First-principles data

Cs2 S2 in No. 71 / G0W0@r2SCAN (with r2SCAN's spin-orbit coupling added) / minimum vertical band gap from one-shot GW with spin-orbit coupling: 4.13 eV / calculated energy difference between the lowest direct and fundamental quasiparticle gaps (G₀W₀ including spin–orbit coupling): 0.20 eV
Hf1 Pt1 Rh2 in No. 123 / DFT-r2SCAN / formation energy from the elements: -1.0 eV atom⁻¹
Ba2 Bi1 S4 Tl1 in No. 13 / r2SCAN+rVV10 / highest hole effective mass in any crystal direction: 4.91 m_0 / separation ΔE between the top valence band and the next lower band at the hole band edge: 0.28 eV / smallest splitting between the lowest and next conduction bands near the conduction band minimum: 0.00 eV / minimum energy spacing between the highest and second-highest valence bands near the band edge: 0.06 eV / max(⟨me*⟩, ⟨mh*⟩): 0.51 m_0
Zr3I2Br4 in Cm / vdW-DF-cx / formation energy from the elements: -1.2 eV atom⁻¹
Br1 O5 Sc1 Zr2 in No. 31 / G0W0@r2SCAN / lowest direct r2SCAN+G0W0 bandgap: 4.96 eV / G₀W₀/r²SCAN gap difference Eg(direct) − Eg(fundamental): 0.05 eV
H2 Na1 Pd2 in No. 139 / DFT-r2SCAN / formation energy from the elements: -0.2 eV atom⁻¹
Ba4 I6 O1 in No. 186 / r2SCAN+rVV10 / hydrostatic piezoelectric charge coefficient: 1.6 pC/N / minimum principal piezoelectric strain coefficient for a field along the polar axis: -2.7 pC/N / maximum shear-mode piezoelectric charge coefficient: 7.1 pC/N / maximum thickness-shear mode (TSM) coupling k²: 0.8 %
Mg2AuIn in F-43m / r2SCAN, for the best-conducting or the mean polarisation / lowest plasmon energy (best-conducting or mean polarization): 12.19 eV
Mo1 Ru1 Zr2 in No. 225 / DFT-PBE / calculated density: 8.76 g/cm^3 / energy above the convex hull of competing phases: 104 meV/atom / E_coh: 6.64 eV atom⁻¹ / density of states at the Fermi energy: 1.02 per eV per atom
Ge2 Lu1 Ni1 Si1 in No. 65 / r2SCAN, from the Fermi surface / average Drude plasma frequency: 4.35 eV
rocksalt NaBr in No. 225 / DFT-r2SCAN / ion-clamped dielectric constant (r²SCAN): 2.75; vs experiment: electronic permittivity = 2.62 (NaCl type)
Ag2 Ca3 Na1 O6 in No. 8 / the learned potential PET-MAD, at its own relaxed structure and not DFT's / mean atomic volume of the MLFF-optimized structure: 13.52 Å^3/atom / E_f (MLIP energies, MLIP-relaxed geometries): -1.880 eV atom⁻¹ / ML-potential decomposition energy (negative if stable, all structures relaxed with the same potential): 49 meV/atom
Ag1 As2 Ca1 Fe1 in No. 14 / DFT-r2SCAN / average electron effective mass: 1.17 m_0
Ba1 Cu1 Fe1 O5 Tm1 in No. 99 / DFT-r2SCAN / formation energy from the elements: -2.5 eV atom⁻¹
Bi1 Br1 I1 K1 Sr1 in No. 129 / DFT-r2SCAN / transparency bandwidth above the lowest plasmon energy: 0.49 eV / spectral bandwidth of optical hyperbolicity: 1.89 eV / chroma: 54 / L*: 63 / color coordinate a*: 30 / yellowness (b*): 45
Hf2 Li1 N3 in No. 63 / DFT-HSE06 / calculated energy gap: 1.6 eV